| crystal | symmetry | system | functional | remark | result |
|---|---|---|---|---|---|
| MgCp2 adsorbed on chlorinated monoclinic HfO2(-111), with 2.3 terminal Cl and 6.9 bridging Cl per nm² | - | coverage 0.76 per nm², intact | HSE06-D3//r2SCAN+rVV10 | not checked against measurements | binding energy to the surface (negative if bound) -0.60 eV |
| CuAl₂ (copper dialuminide) | I4/mcm | freestanding 0.99 nm (110) film, 9 atomic layers, both faces Al-terminated and cut 1.35 Å above the next Al layer, with 4.9 N atoms/nm² adsorbed in an ordered layer on the top face, 300 K, current along [001], by projection on atomic spheres | r²SCAN | - | G_ads/G_total (ballistic, adsorbed N) 6.5 %; proportion of the total ballistic conductance G_bal in atomic plane 1 from the top (a plane of aluminum) 7.2 %; proportion of the total ballistic conductance G_bal in atomic plane 2 from the top (a plane of aluminum) 1.9 %; proportion of the total ballistic conductance G_bal in atomic plane 3 from the top (a plane of copper) 22.7 %; proportion of the total ballistic conductance G_bal in atomic plane 4 from the top (a plane of aluminum) 6.1 %; proportion of the total ballistic conductance G_bal in atomic plane 5 from the top (a plane of aluminum) 9.5 % |
| α-quartz silica | P3₂21 | H in an interstitial position (Hᵢ), net spin 0 μB at charge +1 and 1 μB at charge 0 | HISS | one charge is never the lowest (negative U); one vibration describes it poorly; such barriers missed their lab check, and real ones can be far lower | classical barrier for hole capture at charge state 0 (configuration-coordinate diagram) 0.14 eV |
| an isolated pair of neutral Li atoms | - | lowest electronic state found, spin-unrestricted | scalar-relativistic r2SCAN | - | ⟨S²⟩ at 2 Å 0.00; ⟨S²⟩ at 2.2 Å 0.00 |
| clean Si(001)-2×1 | - | reaction Si2H6(g) → SiH3* + SiH3* (dissociative adsorption; the two halves go to the two atoms of one dimer) at whichever two nearby dimer atoms give the lowest path (bare Si and bare Si), 2.36 nm² cell | transition-state theory on rev-vdW-DF2//r2SCAN+rVV10 | r2SCAN+rVV10 missed its lab check on barriers; a lower path may exist | log10 of the rate coefficient in s⁻¹ for crossing the barrier out of the adsorbed state at 800 °C 9.4; log10 of the rate coefficient in s⁻¹ for crossing the barrier out of the adsorbed state at 1000 °C 9.9 |
| O + La system (two neutral atoms in free space) | - | lowest electronic state found, relative to the separate atoms | scalar-relativistic ωB97M-V | not checked against measurements | interaction energy ΔE_int at 1.2 Å 13.22 eV; interaction energy ΔE_int at 1.3 Å 3.482 eV; interaction energy ΔE_int at 1.4 Å -2.186 eV; interaction energy ΔE_int at 1.5 Å -5.443 eV |
| amorphous TiO₂ surface bearing 4.1 OH groups per nm² | - | MoCl5 adsorbed on a full inhibitor layer of aniline (bound by aniline + OH* → C6H6N* + H2O; 2.7 per nm²), 1.46 nm² cell | optB88-vdW//r2SCAN+rVV10 | not checked against measurements; includes a rearrangement of the surface; its electronic state is in doubt; one patch of a glass that a learned potential made | molecular adsorption energy, E(surface + molecule) − E(surface) − E(molecule) -1.55 eV |
| the gas-phase dissociation AlMe(SMe) → AlMe + SMe | - | - | B2GP-PLYP-D3(BJ)//ωB97X-D3(BJ) | not checked against measurements | ΔE_diss(0 K) 2.35 eV |